an added Pt atom in a-Al₂O₃ (q = -1, midgap Fermi level, mean over the most stable site in each supercell) was studied in PBEsol on r2SCAN geometries (remark: not checked against measurements; a learned potential made the glass), where its E_sol (ref. bulk Pt) equals 4.17 eV and its E_sol (ref. free Pt atom) equals -2.24 eV.
The etch step (*O)SiF2(CH3) + H2O(g) → *OH + SiF2(CH3)(OH)(g) (H2O breaking the last Si-O back bond) on α-cristobalite SiO2(101) with 4.9 single silanols per nm² (1.63 nm² cell) was studied in r2SCAN+rVV10 (remark: not checked against measurements), where its ΔE_ads prior to reaction (< 0 when bound) equals -0.71 eV, its reaction energy from separated reactants to separated products equals 0.33 eV, its energy of the adsorbed products relative to the separated reactants equals -0.38 eV and its E_des of the gaseous product equals 0.71 eV.
Lanthanum replacing aluminum paired with interstitial oxygen in alpha-alumina (R-3c, No. 167) (charge +1, spin 1/2, about C1 symmetry, nucleus: O with 4 Al at 1.82 to 1.99 Å, 2.96 Å from the atom with the most spin) was studied in HSE06, where its principal component of A(¹⁷O) with the smallest absolute value equals -0.65 MHz, its principal component of A(¹⁷O) with the second-largest magnitude equals -0.76 MHz, its oxygen-17 hyperfine interaction tensor eigenvalue farthest from zero equals -6.73 MHz and its core spin-polarisation contribution to A_iso(¹⁷O) equals 1.35 MHz.
Within r2SCAN+rVV10//rev-vdW-DF2, the reaction H2* → 2 H* on Si-terminated Mo3Si(110) precovered with 8.9 Si per nm² (1.35 nm² cell) (remark: the same calculation in rev-vdW-DF2 missed its lab check on clean surfaces' barriers; DFT didn't follow the whole path; it binds differently on the clean surface) is found to have a ΔE_TS relative to the clean surface (gas-phase reference for both) of 0.49 eV.